Simulation summary

According to HSE06 ΔSCF on r²SCAN+rVV10 geometries, a Hf atom (in Cl2HHfO; bonded to O and 2 Cl, and to 3 O of the surface) of the adsorbed product of the step O-HfCl3* + H2O → O-HfCl2(OH)* + HCl (earlier: HfCl4 binds at O-H and loses Cl as HCl) on hydroxylated monoclinic HfO2 (001) facet with 7.6 μ-OH groups per nm² (coverage 0.95 per nm²) (remark: its lab check passed, but had no case like this; its calibration, in a metal, may not carry over; the product may have lower forms; less sure for a transition metal in a compound) has a Hf 4f7/2 BE (vs. E_vac of the adsorbate-free surface, one-point calibration to experiment) of 21.91 eV.